- amorphous SiO$_2$ surface bearing 4.1 OH groups per nm², reaction O-H* + RuCpEt(CO)2 → O-RuEt(CO)2* + CpH (RuCpEt(CO)2 = dicarbonyl(cyclopentadienyl)(ethyl)ruthenium) at a full inhibitor layer of (dimethylamino)trimethylsilane (bound by SiMe3(NMe2) + H* → SiC3H9* + C2H7N; 2.8 per nm²), less one molecule per cell,, 1.45 nm² periodic slab model: ωB97M-V//r²SCAN+rVV10 (remark: not checked against measurements; one patch of a glass that a learned potential made; the slab has a lower form) transition-state energy (relative to the separated reactants) 1.25 eV, activation barrier (from the adsorbed state) 2.02 eV, shift of the transition-state energy by the inhibitor (inhibited less uninhibited surface, each at its best site) 0.67 eV, reaction energy (from the separated reactants to the adsorbed products) 0.60 eV, reaction energy (from the separated reactants to the separated products) 1.63 eV